Calculated properties

Compound & Symmetry & Case & Theory & Remark & Result \\
\hline
4H-SiC & P63mc & La on C's site, 4H polytype, hexagonal (h) C site, charge -1, La relaxed off the site, no free-carrier scattering, 1e20 defects/cm³ & PBEsol (partly with r2SCAN force constants) + T-matrix and Boltzmann transport & the same calculation in r2SCAN missed its lab check on dopants that give free carriers; the defect's scattering is probably a little low; from a small supercell, whose images affect the defect strongly & mean phonon-defect scattering rate (2 THz) 5.3 ns⁻¹; mean phonon-defect scattering rate (3 THz) 420 ns⁻¹; mean phonon-defect scattering rate (4 THz) 300 ns⁻¹; mean phonon-defect scattering rate (6 THz) 110 ns⁻¹; mean phonon-defect scattering rate (8 THz) 200 ns⁻¹; mean phonon-defect scattering rate (12 THz) 200 ns⁻¹ \\
rhodium (Rh) & Fm-3m, no. 225 & free-standing (110) slab, 0.67 nm thick,, 5 atomic layers, 300 K, current along [001] & PBEsol on rescaled r2SCAN geometries & not checked against measurements; functionals differ widely on its moments & ballistic conductance per width 13.6 G₀/nm; ballistic conductance per cross-sectional area 1.58 ×10¹⁵ S/m²; ratio to the bulk's ballistic conductance per area 0.659; ratio to the bulk's conductivity (at the same constant relaxation time) 0.345 \\
V + Sr system (two neutral atoms in free space) & - & lowest electronic state found, positive if the Sr end is positive & scalar-relativistic r2SCAN & - & dipole moment (0.6 Å apart) 2.59 D; dipole moment (0.7 Å apart) 2.33 D; dipole moment (0.8 Å apart) 1.34 D; dipole moment (0.9 Å apart) 0.66 D; dipole moment (1 Å apart) 0.17 D; dipole moment (1.1 Å apart) -0.04 D \\
Cu3Al & Pmmn & Al vacancy, with the a axis shorter than b & r2SCAN & not checked against measurements; its lowest form is Cu vacancy plus Cu on Al's site & migration volume (along c) 17.6 Å³; Vineyard attempt frequency (along c) 11 THz; magnitude of the saddle's imaginary frequency (along c) 4.2 THz \\
CH3CH2C(O)CHCHCCHCH* + O* → CH3CH2C(O)CCHCCHCH* + OH* step on the (110) surface of Mo & - & - & harmonic transition-state theory on rev-vdW-DF2 & this method missed its lab check on barriers & log10 of the forward rate constant in s⁻¹ (200 °C, per site at unit coverages) -0.6; log10 of the forward rate constant in s⁻¹ (300 °C, per site at unit coverages) 1.8; log10 of the forward rate constant in s⁻¹ (400 °C, per site at unit coverages) 3.6; log10 of the backward rate constant in s⁻¹ (300 °C, per site at unit coverages) 6.7 \\
amorphous Al2O3 with 7.2 OH per 100 Å² of surface & - & reaction [C2F3O2]* + Mo(CO)6 → [C2F3O2]Mo(CO)5* + CO at a full inhibitor layer of CF3COOH (bound by CF3COOH + OH* → C2O2F3* + H2O; 3.6 per nm²), 1.11 nm² cell & HSE06-D3(BJ)//r2SCAN+rVV10 & not checked against measurements; an unconfirmed saddle; one patch of a glass that a learned potential made; the slab has a lower form & transition-state energy (relative to the separated reactants) 1.12 eV; activation barrier (from the adsorbed state) 1.66 eV \\
reaction H2* → 2 H* on Ru(0001) precovered with 1.3 dmbd per nm² & - & 1.59 nm² cell, dmbd: 2,3-dimethylbutadiene & optB88-vdW//rev-vdW-DF2 & not checked against measurements & reaction energy (each species adsorbed separately) -0.53 eV \\
amorphous La2Si2O7 & - & reaction Si-O + H2O → Si-OH + H-O of one molecule with one Si-O bond, at one 1.59 Å bond picked as typical, with the attacked Si bonded to 4 O, and the leaving O to 1 Si and 2 La at angles of 95° and 119° to the bond & r2SCAN on r2SCAN+rVV10 geometries & the same calculation in r2SCAN+rVV10 missed its lab check on reaction energies; a learned potential made the glass; other bonds change too; the search is unsure in glasses with a metal; the attacked bond doesn't fully break & reaction energy (from the free gas and the empty glass, negative if favourable) 0.86 eV \\
gas-phase conversion of Pt(CH2CHCH2)2 to Pt(CH2CHCH2)(SiH3) via silylation by Si2H6 with release of SiH3CH2CHCH2 & - & - & r2SCAN-D4//ωB97X-D3(BJ) & not checked against measurements & transition-state enthalpy at 298 K (relative to the separated reactants, singlet path, step 2 of 2) 5.4 kJ/mol \\
a free-standing (101) film of 6 cation layers cut from tetragonal (P42/nmc) ZrO2 & - & indexed on a 3.6 × 3.6 × 5.2 Å cell, bare, doped with 1 Ge for Zr per 45 Å² cell, dopants in the outermost cation layer & r2SCAN on r2SCAN+rVV10 geometries & the same calculation in r2SCAN+rVV10 missed its lab check & segregation energy from the film's middle (negative if favorable) 0.006 eV per Ge \\
ruthenium aluminide (RuAl) & Pm-3m, no. 221 & free-standing (111) slab, 1.81 nm thick,, 21 atomic layers, both faces Al-terminated, 300 K, current along [1-21] & PBEsol on rescaled r2SCAN geometries & not checked against measurements & ballistic conductance per width 18.7 G₀/nm; ballistic conductance per cross-sectional area 0.804 ×10¹⁵ S/m²; ratio to the bulk's ballistic conductance per area 0.585; ratio to the bulk's conductivity (at the same constant relaxation time) 0.329 \\
the reaction Co(CH3N(CH3)CH2CHN(CH3)CH3)* → Co* + CH3N(CH3)CH2CHN(CH3)CH3* on Al/Co-terminated CoAl(110) & - & - & RPBE//rev-vdW-DF2 & - & activation barrier from the adsorbed reactant 1.62 eV \\
low-density non-crystalline InGaZnO4 (mass density 4.75 g/cm³) & - & O atom (bonded to 2 In and 2 Zn; 3.69 Å from the defect) at an O vacancy holding one H (charge +1; as H on metal; the missing O was bonded to 2 In and 1 Ga; nearest metals Ga at 1.9 Å, In at 2.4 Å, In at 2.9 Å, Zn at 3.3 Å and Zn at 4.0 Å) & LAK on r2SCAN geometries & such values missed their lab check; a learned potential made the glass & quadrupole coupling C_Q of ¹⁷O -2.39 MHz \\
aqueous In(OH)2(H2O)-AsH2 + OH⁻ reaction (In–As cleavage, InAs cluster model) & - & 3 further explicit waters, etchant at 1 mol/L, hydrolysis & PBE0-D3(BJ)/SMD//B3LYP-D4 & this method missed its lab check; the change with temperature is unreliable; the metal has fewer neighbors than in many solids, so may react far more easily than its film; the metal may hold too few waters; ωB97M-V's barriers on metals are below measured ones & log10 of the Eyring rate per bond in s⁻¹ (80 °C, 1 mol/L of etchant) -4.3 \\
monoclinic (P21/c) HfO2 with Sc on 18.8% of the cation sites and compensating vacancies on 4.69% of the O sites & - & stress-free, one quasi-random Hf26Sc6O61 cell & HSE06 on r2SCAN+rVV10 geometries & not checked against measurements & calculated band gap (counting any defect levels) 5.49 eV \\
diamond cubic silicon & Fd-3m, no. 227 & complex of gallium on a lattice site and a carbon interstitial (Ga_Si–C_i), net spin 1 μB at charge 0 and 0 μB at charge -1, in a metastable form at charge 0 & r2SCAN + one-dimensional multiphonon theory with HSE06 coupling & other routes probably dominate; such values missed their lab check badly, and real capture can be far faster & direct multiphonon capture cross-section at 300 K (electron capture at charge 0) 1.3e-16 cm² \\
antipolar Pbca phase of ZrO2 & - & clamped to the polar phase's (001) plane at -1% biaxial strain, in its own lowest orientation & r2SCAN+rVV10 & - & effective coordination number of Zr 6.8; mean bond length of Zr 2.144 Å; effective coordination number of O 3.4; mean bond length of O 2.142 Å \\
gaseous InMe2(OAc) & - & name: (acetato)dimethylindium & ωB97M-V//ωB97X-D3(BJ) & - & C 2p share of the orbital emptied by vertical ionization 78 %; In 5p share of the orbital emptied by vertical ionization 10 %; H 1s share of the orbital emptied by vertical ionization 5 %; root-mean-square radius of the orbital emptied by vertical ionization 2.1 Å \\
amorphous In-Ga-Zn-O (In:Ga:Zn = 5:1:3) & - & O atom (bonded to 3 In and 1 Zn at 1.99 to 2.34 Å), defect-free, quenched sample 4 & HSE06 on r2SCAN geometries & such values missed their lab check; a learned potential made the glass & quadrupole coupling C_Q of ¹⁷O -2.02 MHz \\
P + In system (two neutral atoms in free space) & - & lowest electronic state found, relative to the separate atoms & scalar-relativistic MP2 & not checked against measurements & interaction energy (2 Å apart) -0.396 eV; interaction energy (2.2 Å apart) -1.189 eV \\
HCN adsorbed on the (110) facet of Mo5Si3 with Si as the terminating layer & - & - & detailed balance with unit sticking on r2SCAN+rVV10//rev-vdW-DF2 & the same calculation in rev-vdW-DF2 missed its lab check on binding energies & log10 of the desorption rate constant in s⁻¹ (200 °C) -1.5; log10 of the desorption rate constant in s⁻¹ (300 °C) 1.7; log10 of the desorption rate constant in s⁻¹ (400 °C) 3.9 \\
gas-phase DEA channel GeF4(NH3) + e⁻ → GeF3(NH3)⁻ (as loosely bound fragments) + F & - & - & PBE0-D3(BJ)//ωB97X-D3(BJ) & not checked against measurements & thermochemical threshold energy at 0 K 1.83 eV \\
gaseous Al(NMe2)3 & - & name: tris(dimethylamido)aluminium & ωB97M-V//ωB97X-D3(BJ) & not checked against measurements & adiabatic ionization energy 7.54 eV \\
the aqueous reaction Si(OH)2(NH2)(N(SiH3)2) + H2O → Si(OH)3(NH2) + SiH3(NHSiH3) & - & undissociated molecules at 1 mol/L in pure water, no explicit solvent & ωB97M-V/C-PCM//B3LYP-D4 & checked against only a few measurements & Gibbs energy of reaction at 25 °C -42.3 kJ/mol \\
amorphous SiO2 with 4.1 OH per nm² & - & MoOF4 adsorbed, 1.45 nm² cell, gas at 10 Pa & transition-state theory on rev-vdW-DF2//r2SCAN+rVV10 & not checked against measurements; one patch of a glass that a learned potential made; the slab has a lower form & log10 of the equilibrium fractional coverage by the intact molecule, ignoring reactions (250 °C) -5.9 \\
amorphous TiO2 with 4.1 OH per 100 Å² of surface & - & reaction O-H* + Ti(NMe2)4 → O-Ti(NMe2)3* + HNMe2 (Ti(NMe2)4 = tetrakis(dimethylamido)titanium) at a full inhibitor layer of bis(dimethylamino)dimethylsilane (bound by SiMe2(NMe2)2 + H* → SiC4H12N* + C2H7N; 2.0 per nm²), 1.46 nm² cell & rev-vdW-DF2//r2SCAN+rVV10 & not checked against measurements; one patch of a glass that a learned potential made & transition-state energy (relative to the separated reactants) -0.27 eV; activation barrier (from the adsorbed state) 0.50 eV; reaction energy (from the separated reactants to the adsorbed products) -0.44 eV; reaction energy (from the separated reactants to the separated products) -0.74 eV \\
gas-phase reaction Ir(EtCp)(cod) + HF → IrF(cod) + EtCpH & - & cod: 1,5-cyclooctadiene & ωB97M-V//PBE0-D3(BJ) & not checked against measurements; the saddle lies below the separated products; the barrier from the reactants' complex may be much higher & activation enthalpy at 298 K (one step, from separated reactants) 107.4 kJ/mol; Gibbs energy of activation at 298 K and 1 bar (one step, from separated reactants) 150 kJ/mol; Gibbs energy of activation at 500 K and 1 bar (one step, from separated reactants) 180 kJ/mol; Gibbs energy of activation at 700 K and 1 bar (one step, from separated reactants) 210 kJ/mol \\
gas-phase dissociative ionization e⁻ + 1-C4H8 → allyl⁺ + CH3 + 2 e⁻ & - & parent molecule: 1-butene, allyl: allyl radical & PBE0-D3(BJ)//ωB97X-D3(BJ) & - & thermochemical threshold energy at 0 K 11.23 eV \\
Co_3 cluster on an h-BN monolayer & - & lowest form found, unreacted with the surface & r2SCAN+rVV10 & this method missed its lab check & binding energy per atom against isolated adatoms (positive if bound) 1.10 eV; energy to detach one atom as an isolated adatom 1.59 eV; binding energy per atom against free atoms (positive if bound) 1.85 eV \\
PtAl & P213 & free-standing 0.55 nm diameter [100] nanowire, 8 atoms per repeat, as Al4Pt4, 300 K, current along the wire & RPBE on rescaled r2SCAN geometries & not checked against measurements; partly reconstructed from the ideal cut & ballistic conductance (Fermi level shifted by -0.2 eV) 4.54 G₀; ballistic conductance (Fermi level shifted by -0.1 eV) 4.92 G₀; ballistic conductance (Fermi level shifted by +0.1 eV) 4.56 G₀; ballistic conductance (Fermi level shifted by +0.2 eV) 4.29 G₀ \\
splitting of a free SnCl4(PH3) molecule into neutral SnCl3(PH3) and Cl fragments & - & - & PBE0-D3(BJ)//ωB97X-D3(BJ) & not checked against measurements & bond dissociation energy at 0 K 3.36 eV \\
ditantalum silicide (Ta2Si) & I4/mcm, no. 140 & averaged over orientations, single crystal with fully diffuse surfaces & r2SCAN+SOC + a Boltzmann size-effect model & not checked against measurements; its bulk resistivity comes from a calculation that missed its lab check & thin-film resistivity at 295 K (5 nm thick) 63.9 μΩ cm; thin-film resistivity at 295 K (10 nm thick) 51.8 μΩ cm; thin-film resistivity at 295 K (20 nm thick) 45.6 μΩ cm; thin-film resistivity at 295 K (50 nm thick) 42.0 μΩ cm \\